Calculated properties

crystal & space group & system & method & remark & result & expt. \\
\hline
SnSe$_{7}$ & P1 & - & r²SCAN+rVV10 & - & volume 28.5 Å³/atom & - \\
InTiO & P4/nmm & - & DFT (r2SCAN) & - & magnetic moment 0.00 μB/atom & - \\
ThFeCo$_{4}$ & P-6m2 & - & DFT (r2SCAN) & - & magnetic moment 1.38 μB/atom & - \\
Au2WSiTe5 & R3m & - & r²SCAN+rVV10 & - & density 8.07 g/cm³; energy above competing phases 67 meV/atom; cohesive energy 3.76 eV/atom & - \\
YGeO$_{3}$ & P2$_{1}$/c & - & DFT (r2SCAN) & - & formation energy -2.79 eV/atom & - \\
BPTeSe$_{3}$ & P1 & - & r²SCAN+rVV10 & - & calculated band gap 0.00 eV & - \\
CaMn$_{2}$Co$_{5}$ & P-3m1 & - & DFT (r2SCAN) & the magnetic order is undecided & largest atomic moment 3.49 μB; magnetisation 0.00 T; size of the spin polarisation at Fermi level 0.00 %; lead of parallel spins over the best other order -1 meV per magnetic atom & - \\
InGaS$_{3}$ & Cmc2$_{1}$ & - & G₀W₀@r²SCAN & - & calculated excess of the least direct gap over the band gap by G0W0, before the exciton 0.15 eV & - \\
β-MoB$_{2}$ & R-3m & - & DFT (r2SCAN) & - & density 7.14 g/cm³; energy above competing phases -51 meV/atom; cohesive energy 6.45 eV/atom; states at Fermi level 0.30 per eV per atom & density = 7.12 g/cm³ (rhomb); MoB2 (phase not stated): cohesive energy = 446.1 kcal/mol (derived from formation enthalpy at 298 K) \\
CuNiO$_{2}$ & C2/m & - & r²SCAN+U & - & volume 9.6 Å³/atom & - \\
CuAgGe & Pnma & - & DFT (r2SCAN) & - & volume 15.9 Å³/atom & - \\
Ni$_{2}$Ga$_{2}$O$_{5}$ & P2$_{1}$/m & - & r²SCAN+U & - & formation energy -1.76 eV/atom & - \\
Ba$_{2}$Fe$_{3}$CdAs$_{4}$ & P4/nmm & - & DFT-PBEsol & - & volume 20.1 Å³/atom & - \\
PtMoO$_{5}$ & P2$_{1}$/c & - & DFT (r2SCAN) & - & magnetic moment 0.00 μB/atom & - \\
PrZn$_{3}$MnN$_{4}$ & P2$_{1}$/m & - & DFT (r2SCAN) & - & formation energy -0.41 eV/atom & - \\
NaFe$_{2}$SbO$_{6}$ & Pbcm & (100) surface & r²SCAN+U & - & ionization potential 5.14 eV & - \\
VMnC & Pmn2$_{1}$ & - & DFT (r2SCAN) & - & bulk modulus 152 GPa & - \\
Ba$_{4}$ZnScRuMoO$_{12}$ & Pmmn & - & HSE06+D3 & - & largest atomic moment 1.57 μB; magnetisation 0.00 T; lead of parallel spins over the best other order -20 meV per magnetic atom & - \\
Ge2ClF3 & P213 & (100) surface & DFT (r2SCAN) & - & ionization potential 6.87 eV & - \\
CaMg$_{2}$P$_{2}$ & P-3m1 & - & diffusion Monte Carlo on cohesion (with LDA's fixed nodes) & - & cohesive energy by diffusion Monte Carlo 3.44 eV per atom & - \\
BaHfWO$_{6}$ & Pnnm & - & DFT (r2SCAN) & - & formation energy -3.12 eV/atom & - \\
NbSeO$_{4}$ & P1 & - & r²SCAN+rVV10 & - & volume 14.6 Å³/atom & - \\
Cs$_{2}$NaMo$_{3}$O$_{9}$F$_{3}$ & R3 & - & r²SCAN+rVV10 & - & volume 16.1 Å³/atom & - \\
CoGa$_{2}$Al & Cmcm & - & DFT (r2SCAN) & - & magnetic moment 0.00 μB/atom & - \\